Computed values

With B2GP-PLYP-D3(BJ)//ωB97X-D3(BJ), we obtain for the fragmentation of gaseous Ge(NH₂)₂ into Ge(NH₂) and NH₂⁻ upon electron capture (remark: not checked against measurements) a 0 K thermochemical threshold energy of 2.94 eV. Calculations on the gas-phase dissociative ionization e⁻ + BMe(NEtMe) → B(NEtMe)⁺ + CH3 + 2 e⁻ with CCSD(T)//ωB97X-D3(BJ) (remark: not checked against measurements) yield a 0 K thermochemical threshold energy of 10.96 eV. With PBE0-D3(BJ)//ωB97X-D3(BJ), we obtain for the gas-phase dissociative electron attachment e⁻ + HfCl2(NH2)2 → HfCl(NH2)2 + Cl⁻ (remark: not checked against measurements) a 0 K thermochemical threshold energy of 1.79 eV. Calculations on the electron-induced dipolar dissociation of gaseous Sn(OH)₃ into Sn(OH)₂⁺ and OH⁻ with CCSD(T)//ωB97X-D3(BJ) (remark: not checked against measurements) yield a 0 K thermochemical threshold energy of 9.56 eV.